Crystal; Symmetry; Method; R2SCAN gap without the coupling [eV]; experiment
Fr2ZnS2; Ibam, no. 72; r2SCAN; 2.74; -
LiBa2As2; C2/m, no. 12; r2SCAN; 0.91; -
K2SeS5; P1, no. 1; r2SCAN; 1.47; -
K2Ba3Cu2Sb2S10; C2/m, no. 12; r2SCAN; 1.47; -
C20H13BrO5; P-1, no. 2; r2SCAN; 1.23; -
CsKGeSeS2; C2/m, no. 12; r2SCAN; 2.29; -
TlSeO4; R32, no. 155; r2SCAN; 2.12; -
HgIn4P4S; R3m, no. 160; r2SCAN; 0.80; -
CaCd3(CO3)4; R32; r2SCAN; 3.77; -
CsTlHgBr4; P21/m, no. 11; r2SCAN; 2.76; -
IrSbAs; P21/c, no. 14; r2SCAN; 0.96; IrSbAs (phase not stated): band gap = 0.4 eV (ceramic, approximate thermal gap, sintered sample, data up to 800 K, resistivity versus temperature)
Zn2AsCl; I-42d, no. 122; r2SCAN; 1.77; -
K5HCl4; R-3m; r2SCAN; 4.13; -
Ag2SbBr5; Cm, no. 8; r2SCAN; 2.13; -
ZnAl2Te2Se2; C2, no. 5; r2SCAN; 1.95; -
CaAgScS3; Cmcm, no. 63; r2SCAN; 1.59; -